DFT results

RPBE + a Boltzmann size-effect model run on 9R Li (R-3m), averaged over orientations, single crystal with fully diffuse surfaces (remark: not checked against measurements) finished: ρ(295 K) of a square wire, w = h = 5 nm = 28.8 μΩ-cm, ρ(295 K) of a square wire, w = h = 10 nm = 19.0 μΩ-cm, ρ(295 K) of a square wire, w = h = 20 nm = 14.1 μΩ-cm, ρ(295 K) of a square wire, w = h = 50 nm = 11.2 μΩ-cm
r2SCAN run on HfC (Fm-3m), Cu_C, rich limits set by the pure elements or spontaneous vacancies, ignoring other compounds (remark: not checked against measurements) finished: Cu impurity formation energy in the Hf-rich limit, referenced to bulk Cu = 2.19 eV, Cu impurity formation energy in the C-rich limit, referenced to bulk Cu = 3.63 eV
r2SCAN run on Ga vacancy with 2 added H near the amorphous Al₂O₃/amorphous InGa₃Zn₂O₈ interface, 2.2 Å into the amorphous InGa3Zn2O8 from interface 1 (remark: one site in one model; this method missed its lab check) finished: length of the O-H bond, charge -1 = 0.973 Å, harmonic O-H stretching-mode wavenumber (q = -1) = 3587 1/cm, O-H stretch wavenumber with anharmonic correction, charge -1 = 3364 1/cm, harmonic O–D stretching frequency, charge state -1 = 2611 1/cm, anharmonic O-deuterium stretching vibrational frequency in the -1 charge state = 2493 1/cm
B3LYP-D4/C-PCM run on the second transition state in the aqueous cleavage of the Si-O bond of Si(CH3)(OH)2-OH (a cluster model of a low-k organosilicate) by HF2⁻, 3 further explicit waters, etchant at 1 mol/L, associative path; at this point: 2 H transfers finished: Si-O bond distance (bond to the leaving group) = 1.701 Å, imaginary frequency magnitude = 562 1/cm
PBEsol ΔSCF on r²SCAN+rVV10 geometries run on clean (110) surface of GaAs, surface Ga atom (bonded to 3 As, and to N of the adsorbate; 0.4 Å below the adsorbate-free surface's top heavy atom) beside intact adsorbed pyridine, coverage 0.74 per nm² (remark: its lab check passed, but had no case like this; its calibration, in a metal, may not carry over) finished: BE(Ga 2p3/2) relative to E_vac of the surface prior to adsorption (single-line experimental calibration) = 1121.73 eV
RPBE on r²SCAN geometries run on TiAl₃ (I4/mmm), Ta_Ti, rich limits set by the pure elements or spontaneous vacancies, ignoring other compounds (remark: not checked against measurements) finished: Ta impurity formation energy in the Ti-rich limit, referenced to bulk Ta = 0.22 eV, Ta impurity formation energy in the Al-rich limit, referenced to bulk Ta = -1.33 eV
LDA + Kubo-Greenwood on PBEsol geometries run on ScSi (Cmcm), Si randomly substituted for Sc, 6.2 per 100 lattice sites, or 12% of the Sc sites, atoms at rest, averaged over directions (remark: not checked against measurements; many defects may have changed form on relaxing) finished: electrical resistivity in the T → 0 limit = 101 μΩ-cm, specific residual resistivity of the defects ρ0/c = 16 μΩ cm per % of sites
RPBE + transition-state theory with a kT/h prefactor run on SiO₂ on Si₀.₇₅Ge₀.₂₅(001) pseudomorphic to Si, Si dangling bond (backed by two Si and one Ge, a model of the Pb1 centre) near the interface, 1.0 Å into the Si0.75Ge0.25 from interface 1, total charge 0, reaction: Si-H + HF → Si-F + H2 (remark: one path at one site in one model; the reactants have a lower arrangement; not checked against measurements) finished: log10(k_forward [s⁻¹]), ZPE included, at 125 °C = -3.5, log10(k_forward [s⁻¹]), ZPE included, at 400 °C = 3.4
HSE06 + Boltzmann transport with a constant mean free path run on YNi₁₂B₆ (R-3m), r2SCAN structure (remark: not checked against measurements) finished: transverse orbital magnetoresistance Δρ/ρ at Bλ = 100 T nm (averaged over three axes) = 2.4 %, transverse orbital magnetoresistance Δρ/ρ at Bλ = 1000 T nm (averaged over three axes) = 54 %, longitudinal orbital MR (three-axis average, field × mean free path = 100 T nm) = 1.2 %, longitudinal orbital MR (three-axis average, field × mean free path = 1000 T nm) = 24 %
HSE06 (partly with r²SCAN force constants) + T-matrix and Boltzmann transport run on zinc-blende GaP (F-43m), Co on Ga's site, charge -1, 3 unpaired electrons, no free-carrier scattering, 1e20 defects/cm³ (remark: the same calculation in r2SCAN missed its lab check on dopants that give free carriers; the defect's scattering is probably a little low; leaves out scattering by the defect's spin or reorientation; the change in the bonds probably reaches beyond the atoms calculated) finished: average phonon-defect scattering rate at 0.5 THz = 0.0042 ns⁻¹, average phonon-defect scattering rate at 1 THz = 0.069 ns⁻¹, average phonon-defect scattering rate at 1.5 THz = 0.37 ns⁻¹, average phonon-defect scattering rate at 2 THz = 1.3 ns⁻¹, average phonon-defect scattering rate at 3 THz = 8.3 ns⁻¹
G₀W₀@r²SCAN + r²SCAN+rVV10 relaxation energies run on 2H-MoS2 (P63/mmc), Er on Mo's site (remark: the carriers may be the host's own; not converged with the cell's size; not checked against measurements; 4f levels left out) finished: trap level Et − Ev (-/2-) = 0.86 eV
detailed balance with unit sticking on optB88-vdW//rev-vdW-DF2 run on cyclo[CH2CH2CH2CHCH] adsorbed on Si-terminated PtSi(011) (axes b < a < c) (remark: the same calculation in rev-vdW-DF2 missed its lab check on binding energies) finished: base-10 logarithm of the desorption rate constant in s⁻¹ at 200 °C = -0.8, base-10 logarithm of the desorption rate constant in s⁻¹ at 300 °C = 2.5, base-10 logarithm of the desorption rate constant in s⁻¹ at 400 °C = 4.8
ωB97M-V/SMD//B3LYP-D4 run on GeH(SiH₃)(OH)-H + HO₂⁻ reaction (Ge-H oxidation in water, cluster model of SiGe), 3 further explicit waters, etchant at 1 mol/L, multistep oxidation (remark: this method missed its lab check; no saddle was found, so a constrained structure stands in for it) finished: Gibbs free energy of the first transition state (Ge-O bond formation) relative to the separated reactants at 25 °C = 20.9 kJ/mol
rev-vdW-DF2//r²SCAN+rVV10 run on Si(100)-(2×1), with one Cl on each dimer atom, reaction MoO2Cl2 → MoO2Cl2(Cl)* (in which the surface's Si-Cl bond parts, with what it took from the surface in brackets), 1.18 nm² cell (remark: r2SCAN+rVV10 missed its lab check on barriers) finished: transition-state energy relative to the adsorbed state = 0.48 eV, ETS − E(separated reactants) = 0.21 eV
r²SCAN with semicore states run on Ga-Zn-O in the amorphous phase (Ga:Zn at. ratio 1:5), Zn atom (bonded to 4 O at 1.92 to 2.10 Å), defect-free, quenched sample 2 (remark: such values missed their lab check; a learned potential made the glass) finished: ⁶⁷Zn quadrupolar coupling constant C_Q = 23.9 MHz
scalar-relativistic r²SCAN run on an isolated pair of neutral Al and Ca atoms, lowest electronic state found, positive if the Ca end is positive finished: μ(R = 1.6 Å) = 6.64 D, μ(R = 1.8 Å) = 1.22 D, μ(R = 2 Å) = 2.08 D, μ(R = 2.2 Å) = 3.14 D, μ(R = 2.4 Å) = 3.96 D, μ(R = 2.6 Å) = 4.54 D